First-principles data

Cr on Ti's site in Ba2Ti4O9F2 [C2/m] (site 4i at 0.17 0 0.23) was studied in r2SCAN with HSE06 band edges (remark: further charges may be stable), where its charge-state transition level (2+/+) referenced to the VBM equals 1.32 eV, its charge-state transition level (2+/+) under the CBM equals 2.79 eV, its charge-state transition level (+/0) referenced to the VBM equals 1.97 eV, its charge-state transition level (+/0) under the CBM equals 2.14 eV, its charge-state transition level (0/−) referenced to the VBM equals 2.29 eV and its charge-state transition level (0/−) under the CBM equals 1.82 eV.

Within r2SCAN with HSE06 band edges, a lead-on-zirconium antisite defect (Pb$_\text{Zr}$) in Pb$_4$Zr$_3$TiO$_{12}$ (PZT 75/25) [P1, no. 1] (1a (0.64, 0.69, 0.88)) is found to have a charge-state transition level (0/2−) referenced to the VBM of 2.14 eV and a charge-state transition level (0/2−) under the CBM of 1.83 eV.

Within DD-RSH-CAM, Mg on Y's site in YAB (YAl3(BO3)4) [R32] (remark: further charges may be stable) is found to have a charge-state transition level (0/−) referenced to the VBM of 2.15 eV and a charge-state transition level (0/−) under the CBM of 7.49 eV.

Aluminum on the magnesium site (Al$_\text{Mg}$) in BiMgSr$_2$Sb [Cmc2$_1$, no. 36] was studied in DFT-HSE06, where its charge-state transition level (+/0) referenced to the VBM equals 1.16 eV and its charge-state transition level (+/0) under the CBM equals 0.02 eV.

A fluorine–vacancy defect pair (F$_\text{O}$–V$_\text{Ge}$) in rutile germania was studied in DFT-r2SCAN (remark: the host may rearrange around F_O–v_Ge(0); F_O–v_Ge can rearrange into a lower defect), where its charge-state transition level (0/2−) referenced to the VBM equals 0.43 eV.

Within r2SCAN+rVV10 with HSE06 band edges, a native mercury interstitial (Hg$_\text{i}$) in Hg$_2$MgS$_3$ [Imm2, no. 44] (remark: further charges may be stable) is found to have a charge-state transition level (2+/+) referenced to the VBM of 1.50 eV, a charge-state transition level (2+/+) under the CBM of 0.04 eV and a charge-state transition level (+/0) under the CBM of 0.01 eV.

Within r2SCAN+rVV10 with HSE06 band edges, a selenium vacancy (V$_\text{Se}$) in BiSb$_3$Se$_6$ [P2$_1$/m, no. 11] (at (0.59, 0.25, 0.91) on a 2e lattice site) (remark: further charges may be stable) is found to have a charge-state transition level (2+/0) referenced to the VBM of 0.58 eV and a charge-state transition level (2+/0) under the CBM of 0.25 eV.

Within DFT-HSE06, Sc vacancy in Sc3GaTe6 [Cmc21] (site 8b at 0.18 0.4 0.11) (remark: further charges may be stable) is found to have a charge-state transition level (+/−) referenced to the VBM of 0.29 eV, a charge-state transition level (+/−) under the CBM of 0.76 eV, a charge-state transition level (−/3−) referenced to the VBM of 0.55 eV and a charge-state transition level (−/3−) under the CBM of 0.50 eV.

Within DFT-r2SCAN, a boron–carbon defect pair (B$_\text{Si}$–C$_\text{i}$) in 4H-silicon carbide is found to have a charge-state transition level (+/0) referenced to the VBM of 1.38 eV and a charge-state transition level (0/−) referenced to the VBM of 2.33 eV.

A hydrogen interstitial (H$_\text{i}$) in stannite-type ZnCu$_2$SiTe$_4$ was studied in r2SCAN+rVV10 with HSE06 band edges, where its charge-state transition level (+/−) referenced to the VBM equals 0.29 eV and its charge-state transition level (+/−) under the CBM equals 0.74 eV.

Carbon on the phosphorus site (C$_\text{P}$) in ZnMg$_2$P$_2$ [P3m1, no. 156] (1c site (2/3, 1/3, 0.13)) was studied in DFT-HSE06, where its charge-state transition level (0/−) referenced to the VBM equals 0.00 eV and its charge-state transition level (0/−) under the CBM equals 1.65 eV.

Within DFT-HSE06, Al on Si's site in diopside (CaMgSi2O6) [C2/c] is found to have a charge-state transition level (0/−) referenced to the VBM of 1.41 eV and a charge-state transition level (0/−) under the CBM of 5.60 eV.

Within r2SCAN with HSE06 band edges, interstitial O in Ba2P2TeO9 [P-1] (remark: further charges may be stable) is found to have a charge-state transition level (0/2−) referenced to the VBM of 2.69 eV and a charge-state transition level (0/2−) under the CBM of 2.47 eV.

An arsenic–vacancy defect pair (As$_\text{N}$–V$_\text{Ga}$) in GaN (gallium(III) nitride) was studied in DFT-HSE06 (remark: As_N–v_Ga can rearrange into a lower defect), where its charge-state transition level (−/2−) referenced to the VBM equals 2.51 eV, its charge-state transition level (−/2−) under the CBM equals 0.69 eV, its charge-state transition level (2−/3−) referenced to the VBM equals 3.02 eV and its charge-state transition level (2−/3−) under the CBM equals 0.18 eV.

Within r2SCAN with HSE06 band edges, a tantalum vacancy (V$_\text{Ta}$) in Ta$_2$Ca$_4$O$_9$ [P2$_1$/c, no. 14] (at (0.17, 0.51, 0.34) on a 4e lattice site) is found to have a charge-state transition level (3−/5−) referenced to the VBM of 3.07 eV and a charge-state transition level (3−/5−) under the CBM of 2.51 eV.

Within r2SCAN+rVV10 with HSE06 band edges, niobium on the zirconium site (Nb$_\text{Zr}$) in 1T-zirconium(IV) sulfide [P$\bar{3}$m1, no. 164] is found to have a charge-state transition level (+/0) referenced to the VBM of 1.12 eV, a charge-state transition level (+/0) under the CBM of 0.56 eV, a charge-state transition level (0/−) referenced to the VBM of 1.40 eV and a charge-state transition level (0/−) under the CBM of 0.28 eV.

Carbon on the oxygen site (C$_\text{O}$) in α-quartz-type boron arsenate (direct coordinates 0.13 0.72 0.29, Wyckoff symbol 6c) was studied in r2SCAN with HSE06 band edges (remark: further charges may be stable), where its charge-state transition level (2+/0) referenced to the VBM equals 2.67 eV, its charge-state transition level (2+/0) under the CBM equals 3.90 eV, its charge-state transition level (0/−) referenced to the VBM equals 4.47 eV, its charge-state transition level (0/−) under the CBM equals 2.09 eV, its charge-state transition level (−/2−) referenced to the VBM equals 5.11 eV and its charge-state transition level (−/2−) under the CBM equals 1.46 eV.

Lithium on the calcium site (Li$_\text{Ca}$) in antiperovskite SnCa$_3$O [Pm$\bar{3}$m, no. 221] was studied in DD-RSH-CAM, where its charge-state transition level (0/−) referenced to the VBM equals 0.00 eV and its charge-state transition level (0/−) under the CBM equals 0.19 eV.

Within r2SCAN with HSE06 band edges, a sulfur vacancy (V$_\text{S}$) in HgCu$_2$SiS$_4$ [Pmn2$_1$, no. 31] (2a (0, 0.36, 0.09)) is found to have a charge-state transition level (0/−) referenced to the VBM of 1.53 eV and a charge-state transition level (0/−) under the CBM of 0.11 eV.

Within DD-RSH-CAM, Si on Al's site in GaAlN2 [Pmc21] is found to have a charge-state transition level (+/0) referenced to the VBM of 4.98 eV and a charge-state transition level (+/0) under the CBM of 0.04 eV.

Interstitial O in SrSc2O4 [Pnma] was studied in DFT-HSE06 (remark: further charges may be stable), where its charge-state transition level (0/2−) referenced to the VBM equals 2.91 eV and its charge-state transition level (0/2−) under the CBM equals 2.25 eV.

A sulfur vacancy (V$_\text{S}$) in Be$_2$SeS [I$\bar{4}$2d, no. 122] was studied in r2SCAN with HSE06 band edges (remark: further charges may be stable), where its charge-state transition level (2+/+) referenced to the VBM equals 1.90 eV, its charge-state transition level (2+/+) under the CBM equals 1.80 eV, its charge-state transition level (+/0) referenced to the VBM equals 1.96 eV and its charge-state transition level (+/0) under the CBM equals 1.74 eV.

Niobium on the titanium site (Nb$_\text{Ti}$) in pseudobrookite magnesium dititanate was studied in DFT-HSE06 (remark: further charges may be stable), where its charge-state transition level (+/0) referenced to the VBM equals 4.17 eV and its charge-state transition level (+/0) under the CBM equals 0.31 eV.

C on O's site in Ge(SeO3)2 [P21/c] (site 4e at 0.28 0.16 0.98) was studied in DFT-HSE06, where its charge-state transition level (4+/3+) referenced to the VBM equals 0.31 eV, its charge-state transition level (4+/3+) under the CBM equals 5.52 eV, its charge-state transition level (−/2−) referenced to the VBM equals 4.00 eV and its charge-state transition level (−/2−) under the CBM equals 1.83 eV.

Within DFT-HSE06, an oxygen–vacancy defect pair (O$_\text{S}$–V$_\text{Mo}$) in 2H-molybdenum disulphide is found to have a charge-state transition level (0/−) referenced to the VBM of 0.19 eV, a charge-state transition level (0/−) under the CBM of 1.24 eV, a charge-state transition level (−/2−) referenced to the VBM of 0.77 eV and a charge-state transition level (−/2−) under the CBM of 0.67 eV.

Oxygen on the tellurium site (O$_\text{Te}$) in Cs$_2$Te$_3$ [Cmc2$_1$, no. 36] (Wyckoff 8b, (x, y, z) = (0.25, 0.33, 0.85)) was studied in DFT-HSE06 (remark: further charges may be stable), where its charge-state transition level (2+/0) referenced to the VBM equals 0.22 eV and its charge-state transition level (2+/0) under the CBM equals 0.94 eV.

Within DFT-HSE06, F vacancy in Sr2TeF2 [I4/mmm] is found to have a charge-state transition level (+/0) referenced to the VBM of 1.59 eV, a charge-state transition level (+/0) under the CBM of 1.53 eV, a charge-state transition level (0/−) referenced to the VBM of 2.86 eV and a charge-state transition level (0/−) under the CBM of 0.26 eV.

Within DFT-HSE06, C on O's site in rutile SnO2 [P42/mnm] (remark: C_O(+6) may not be converged; C_O(+4) may not be converged; the host may rearrange around C_O(+4); the host may rearrange around C_O(+6)) is found to have a charge-state transition level (6+/4+) referenced to the VBM of 1.13 eV and a charge-state transition level (6+/4+) under the CBM of 1.71 eV.

A barium vacancy (V$_\text{Ba}$) in BaP$_8$ [P$\bar{1}$, no. 2] was studied in DFT-HSE06 (remark: further charges may be stable), where its charge-state transition level (−/2−) referenced to the VBM equals 0.48 eV and its charge-state transition level (−/2−) under the CBM equals 0.96 eV.

Interstitial Mo in Y2MoO3(SeO3)3 [P-1] was studied in DFT-HSE06, where its charge-state transition level (6+/5+) referenced to the VBM equals 0.60 eV, its charge-state transition level (6+/5+) under the CBM equals 3.58 eV, its charge-state transition level (5+/3+) referenced to the VBM equals 0.79 eV, its charge-state transition level (5+/3+) under the CBM equals 3.39 eV, its charge-state transition level (3+/2+) referenced to the VBM equals 2.03 eV and its charge-state transition level (3+/2+) under the CBM equals 2.16 eV.

A bismuth vacancy (V$_\text{Bi}$) in bismite (bismuth(III) oxide) (at (0.02, 0.18, 0.36) on a 4e lattice site) was studied in r2SCAN with HSE06 band edges (remark: further charges may be stable), where its charge-state transition level (2+/−) referenced to the VBM equals 0.77 eV, its charge-state transition level (2+/−) under the CBM equals 2.60 eV, its charge-state transition level (−/3−) referenced to the VBM equals 0.88 eV and its charge-state transition level (−/3−) under the CBM equals 2.49 eV.

Aluminum on the zinc site (Al$_\text{Zn}$) in Zn$_2$SeS [P$\bar{4}$m2, no. 115] was studied in DFT-HSE06, where its charge-state transition level (+/0) referenced to the VBM equals 2.73 eV and its charge-state transition level (+/0) under the CBM equals 0.03 eV.